{"formula": "tetragonal YIr2Si2", "sg": "I4/mmm, tetragonal", "xc": "phonons alone in r2SCAN, at 300 K", "electron λ_mfp(300 K) [nm]": 10.6}